Compound	Space group	Case	Theory	Remark	Isotropic hyperfine coupling constant of ¹⁷⁷Hf [MHz]	¹⁷⁷Hf dipolar HFC A_dip (A∥ = A_iso + 2A_dip) [MHz]
m-HfO₂	-	C on the O site (C(O)), charge +3, spin 1/2, on the O site with 3 Hf at a mean 2.08 Å, about C1 symmetry, nucleus: Hf with 6 O at 2.06 to 2.19 Å and 1 C at 2.31 Å, 2.31 Å from the atom with the most spin	PBEsol on HSE06 geometries	the isotropic part lacks core polarization	14.1	10.5
ordered Hf₀.₅Zr₀.₅O₂	Pc, #7	Ga on the Hf site (Ga(Hf)), polar orthorhombic phase, Hf and Zr in alternate (001) planes, charge +1, spin 1, about C1 symmetry, nucleus: Hf with 7 O at 2.02 to 2.23 Å, 3.76 Å from the atom with the most spin	HSE06 hybrid DFT	a lower, rearranged state exists; the isotropic part lacks core polarization	-12.9	-0.32